Crystal; Space group; System; Method; Remark; Average Fermi velocity [×10⁵ m/s]
K; No. 63; r2SCAN structure, axes a < b < c; LAK; in the main functional it relaxed into a higher symmetry; 8.67